Task: estimate the rev-vdW-DF2 result for Ru(CH2)Cp(CO)2 adsorbed on Ru(0001) (remark: some starts fell apart, so it may be short-lived).
Answer: shortest bond from adsorbate Ru to surface Ru 2.72 Å, smallest bond length between C of the adsorbate and Ru of the surface 2.06 Å, smallest bond length between H of the adsorbate and Ru of the surface 1.88 Å, smallest bond length between O of the adsorbate and Ru of the surface 2.15 Å, longest ruthenium-carbon bond length in the adsorbate 2.27 Å and C–H bond distance in the adsorbate 1.17 Å